Formula, Space group, Method, Result
Ga4Te2SeS, Pm, PET-MAD-S 1.6+D3(BJ) (machine-learned potential), G_VRH 14.61 GPa; Young's modulus (Voigt–Reuss–Hill average) 37.57 GPa; highest zone-center phonon frequency of the computed cell 322.8 1/cm; ΔH_mix relative to Ga2TeS (P2/m) and Ga2TeSe (P2/m) 3.947 meV/atom; isotropic Poisson ratio (VRH) 0.286
Sc2Ti2Cu8In3Ga, I4/mmm, PET-OMat-S (machine-learned potential), G_VRH 19.52 GPa; Young's modulus (Voigt–Reuss–Hill average) 54.38 GPa; highest zone-center phonon frequency of the computed cell 252.2 1/cm; ΔH_mix relative to ScTiCu4In2 (P4/mmm) and ScTiCu4Ga2 (P4/mmm) 8.640 meV/atom; isotropic Poisson ratio (VRH) 0.393; aggregate compressional wave velocity V_P 3.952 km/s
intermetallic BaPtZn, P6_3/mmc, PET-OMat-S (machine-learned potential), G_VRH 15.38 GPa; Young's modulus (Voigt–Reuss–Hill average) 41.83 GPa; C11 80.51 GPa; C12 58.04 GPa; C13 34.10 GPa; C33 55.96 GPa
BaSrMgGa2As4, Cm, SevenNet-0 (machine-learned potential), G_VRH 14.85 GPa; Young's modulus (Voigt–Reuss–Hill average) 39.80 GPa; highest zone-center phonon frequency of the computed cell 223.6 1/cm; ΔH_mix relative to Sr2MgGa2As4 (C2/m) and Ba2MgGa2As4 (C2/m) -0.035 meV/atom; isotropic Poisson ratio (VRH) 0.340; aggregate compressional wave velocity V_P 3.508 km/s
LaIr2GeP, P4/nmm, PET-OMat-S (machine-learned potential), G_VRH 65.68 GPa; Young's modulus (Voigt–Reuss–Hill average) 173.6 GPa; C11 213.2 GPa; C12 134.5 GPa; C13 128.4 GPa; C33 257.2 GPa
CsRb4F5, C2/m, DFT-PBEsol, G_VRH 13.51 GPa; Young's modulus (Voigt–Reuss–Hill average) 34.88 GPa; isotropic Poisson ratio (VRH) 0.291; aggregate compressional wave velocity V_P 3.333 km/s; polycrystalline transverse sound velocity 1.809 km/s
Ni2Ge3O8, C2/m, MACE-MPA-0 (machine-learned potential), G_VRH 62.11 GPa; Young's modulus (Voigt–Reuss–Hill average) 161.9 GPa; isotropic Poisson ratio (VRH) 0.303; aggregate compressional wave velocity V_P 6.296 km/s; polycrystalline transverse sound velocity 3.345 km/s; elastic Debye temperature θ_D 505.6 K
Mo12NiPtGa2, Fm-3, SevenNet-0 (machine-learned potential), G_VRH 89.12 GPa; Young's modulus (Voigt–Reuss–Hill average) 239.5 GPa; highest zone-center phonon frequency of the computed cell 270.6 1/cm; ΔH_mix relative to Mo6PtGa (Pm-3) and Mo6NiGa (Pm-3) -4.769 meV/atom; isotropic Poisson ratio (VRH) 0.344; aggregate compressional wave velocity V_P 5.994 km/s
Ba4Mg4SiGe3, Pm, MACE-MPA-0 (machine-learned potential), G_VRH 17.87 GPa; Young's modulus (Voigt–Reuss–Hill average) 45.67 GPa; highest zone-center phonon frequency of the computed cell 236.5 1/cm; ΔH_mix relative to BaMgSi (Pnma) and BaMgGe (Pnma) -0.895 meV/atom; isotropic Poisson ratio (VRH) 0.278; aggregate compressional wave velocity V_P 3.682 km/s
Co3PdNi4, R3m, EAM (force field), G_VRH 66.24 GPa; Young's modulus (Voigt–Reuss–Hill average) 176.3 GPa; C11 284.4 GPa; C12 128.4 GPa; C13 107.7 GPa; C33 306.6 GPa
intermetallic Ni5Co5Cu, Cm, EAM (force field), G_VRH 73.54 GPa; Young's modulus (Voigt–Reuss–Hill average) 193.6 GPa; highest zone-center phonon frequency of the computed cell 299.2 1/cm; ΔH_mix relative to Ni5Cu6 (C2/m) and Ni5Co6 (C2/m) 3.042 meV/atom; isotropic Poisson ratio (VRH) 0.316; aggregate compressional wave velocity V_P 5.553 km/s
gallium aluminum indium nitride Ga2AlIn3N6, P1, MACE-MPA-0+D3(BJ) (machine-learned potential), G_VRH 63.06 GPa; Young's modulus (Voigt–Reuss–Hill average) 163.9 GPa; highest zone-center phonon frequency of the computed cell 662.0 1/cm; ΔH_mix relative to GaAl2N3 (Cc) and GaIn2N3 (Cc) 18.31 meV/atom; isotropic Poisson ratio (VRH) 0.299; empirically predicted hardness H_V 9.522 GPa
silver lead manganese chloride Ag2PbMnCl6, R-3, HISS, G_VRH 9.49 GPa; Young's modulus (Voigt–Reuss–Hill average) 26.05 GPa; C11 53.27 GPa; C12 30.83 GPa; C13 26.60 GPa; C33 38.84 GPa
Ca2SnTe3, Immm, PET-OMat-S (machine-learned potential), G_VRH 22.08 GPa; Young's modulus (Voigt–Reuss–Hill average) 55.44 GPa; isotropic Poisson ratio (VRH) 0.255; aggregate compressional wave velocity V_P 3.716 km/s; polycrystalline transverse sound velocity 2.130 km/s; elastic Debye temperature θ_D 219.5 K
RaSr3S4, Cmmm, LDA+SOC, G_VRH 32.06 GPa; Young's modulus (Voigt–Reuss–Hill average) 80.43 GPa; isotropic Poisson ratio (VRH) 0.255
tantalum ruthenium cobalt silicide Ta2RuCoSi2, R-3m, PET-OMat-S (machine-learned potential), G_VRH 67.09 GPa; Young's modulus (Voigt–Reuss–Hill average) 179.3 GPa; C11 247.7 GPa; C12 160.8 GPa; C13 133.8 GPa; C33 295.7 GPa